1:2 ordered perovskite Ba3CaNb2O9(01-12) surface, terminated by a half layer of O, with BaNb beneath by r²SCAN → surface formation energy 0.84 J/m^2
C12H12CdN12(001) surface (space group P-1, triclinic), N-terminated, with C (out of CH) and C beneath and, on the other side, terminated by H (out of CH), with N, C, H, C, NH, H, C, NH, C, H, H, C, NH, C, H, NH, C, H, C, N, N, CH and C beneath by r²SCAN+rVV10 → average surface energy of the two slab faces 0.25 J/m^2, occupied surface-state level above the bulk VBM 0.32 eV, tensile surface stress averaged over both faces and all in-plane directions 0.1 N/m
LiBaAs (lithium barium arsenide) (space group P-6m2, hexagonal), lanthanum substituting for barium (La_Ba), defect formation energy minimized over growth conditions by r²SCAN+rVV10 with HSE06 band edges → formation energy for E_F in the middle of the band gap 0.02 eV
NaBS2O8 (space group P2/c, monoclinic), chlorine substituting for oxygen (Cl_O), 4g site at (0.16, 0.15, 0.99) by HSE06 (remark: further charges may be stable) → (+1/-1) defect level above the top of the valence band 3.87 eV, (+1/-1) defect level below the bottom of the conduction band 4.37 eV
Cu2SiS3 (space group Cmc21, orthorhombic), nitrogen substituting for sulfur (N_S), 4a site (0, 0.34, 0.84), most favorable growth conditions for the defect by r²SCAN with HSE06 band edges → formation energy for E_F in the middle of the band gap 1.15 eV
ZnBeTe2 (space group Pmn21), N on Te's site, site 2a at 0 0.43 0.86 by r²SCAN+rVV10 with HSE06 band edges → (0/-1) defect level above the top of the valence band 0.06 eV, (0/-1) defect level below the bottom of the conduction band 2.51 eV
Mg0.625Zn0.375TiO3 (space group R-3, rhombohedral), statistically disordered mixed crystal by HSE06 → E_c(k ≈ (0.13, 0.11, 0.35)) − E_VBM 5.21 eV, E_c(k ≈ (0, 0, 0.14)) − E_VBM 5.33 eV
CsH3P2O6(110) surface (space group P-1, triclinic), H-terminated, with O beneath, from the bulk band edges by HSE06 → VBM depth below vacuum 6.79 eV